{"formula": "tetragonal CsAu", "sg": "No. 109", "xc": "r²SCAN", "theoretical density [g cm⁻³]": 5.89, "E_coh per atom [eV atom⁻¹]": 2.33, "measured": "CsAu (CsCl type, Pm-3m): density 7.065 g/cm³"}
{"formula": "Ir2OS3", "sg": "P2/m", "xc": "r²SCAN+rVV10", "theoretical density [g cm⁻³]": 9.02, "energy relative to competing phases [meV per atom]": 126, "E_coh per atom [eV atom⁻¹]": 5.08, "density of states at the Fermi level [per eV per atom]": 0.26}
{"formula": "orthorhombic (BF3)(PF3)", "sg": "No. 19", "xc": "r²SCAN+rVV10", "theoretical density [g cm⁻³]": 2.29, "energy relative to competing phases [meV per atom]": 17, "E_coh per atom [eV atom⁻¹]": 4.66}
{"formula": "Sc2WTe5", "sg": "P1", "xc": "r²SCAN+rVV10", "theoretical density [g cm⁻³]": 6.64, "energy relative to competing phases [meV per atom]": 26, "E_coh per atom [eV atom⁻¹]": 4.59, "density of states at the Fermi level [per eV per atom]": 0.14}